Within r2SCAN meta-GGA, Ru3V2Mg in P4/mmm, No. 123 is found to have a shear elastic modulus of 111 GPa and a modulus of elasticity in tension of 280 GPa. YRbO2 in R-3m, No. 166 was studied in r2SCAN meta-GGA, where its shear elastic modulus equals 52 GPa and its modulus of elasticity in tension equals 130 GPa. spiroffite-type Co2Te3O8 was studied in r2SCAN+U, where its shear elastic modulus equals 29 GPa and its modulus of elasticity in tension equals 74 GPa. USbAs in P4/nmm, No. 129 was studied in r2SCAN+rVV10, where its shear elastic modulus equals 51 GPa and its modulus of elasticity in tension equals 128 GPa. WZn2O4 in C2/c, No. 15 was studied in r2SCAN+U, where its shear elastic modulus equals 45 GPa and its modulus of elasticity in tension equals 117 GPa. Within r2SCAN meta-GGA, Nb2Ba4O9 in P6_3/m, No. 176 is found to have a shear elastic modulus of 33 GPa and a modulus of elasticity in tension of 88 GPa. In3Sc6O2 in I4/mmm, No. 139 was studied in r2SCAN+rVV10, where its shear elastic modulus equals 38 GPa and its modulus of elasticity in tension equals 99 GPa. 1T-TiSeS was studied in r2SCAN+D4, where its shear elastic modulus equals 25 GPa and its modulus of elasticity in tension equals 60 GPa. Within r2SCAN meta-GGA, Pt24CoCa7O48 in Cmmm, No. 65 is found to have a shear elastic modulus of 74 GPa and a modulus of elasticity in tension of 198 GPa. Within r2SCAN+rVV10, HgCN5H2 in P2_1/c, No. 14 is found to have a shear elastic modulus of 9 GPa and a modulus of elasticity in tension of 26 GPa. Within r2SCAN+rVV10, InYSe3 in Pnma, No. 62 is found to have a shear elastic modulus of 29 GPa and a modulus of elasticity in tension of 74 GPa. Bi2Ge3Te6 in R3m, No. 160 was studied in r2SCAN+rVV10, where its shear elastic modulus equals 21 GPa and its modulus of elasticity in tension equals 52 GPa. Fe8Co in R-3 was studied in r2SCAN meta-GGA, where its shear elastic modulus equals 64 GPa and its modulus of elasticity in tension equals 172 GPa. RuSrSi in P4/nmm, No. 129 was studied in r2SCAN meta-GGA, where its shear elastic modulus equals 29 GPa and its modulus of elasticity in tension equals 67 GPa. Within r2SCAN meta-GGA, Sr2GaO3Br in P4/nmm is found to have a shear elastic modulus of 31 GPa and a modulus of elasticity in tension of 75 GPa. Within r2SCAN+rVV10, Ga2SrTe2Se2 in Cccm, No. 66 is found to have a shear elastic modulus of 15 GPa and a modulus of elasticity in tension of 40 GPa.